DFT results

Sn on the Ni site at the Σ3 (111)[1-10] symmetric tilt grain boundary of CsCl-type NiAl, solute coverage 3.52 atoms/nm²; DFT (r2SCAN); nearest-neighbor Sn-Ni distance (shortest) 2.40 Å; nearest-neighbor Sn-Al distance (shortest) 2.72 Å; tin solute charge by Bader partitioning -0.84 e; grain boundary expansion relative to the clean boundary, measured along the boundary normal 0.46 Å